Task: estimate the DFT (r2SCAN) result for CaIrSn2 in Cmcm.
Answer: ⟨V_Bader⟩(Ca) 13.9 Å^3, ⟨V_Bader⟩(Ir) 26.4 Å^3 and ⟨V_Bader⟩(Sn) 24.4 Å^3

Q: What does DFT (r2SCAN) give for hexagonal CuHf6P2 in P-62m, #189?
A: The ⟨V_Bader⟩(Hf) is 16.6 Å^3, the ⟨V_Bader⟩(Cu) is 18.5 Å^3 and the ⟨V_Bader⟩(P) is 22.6 Å^3.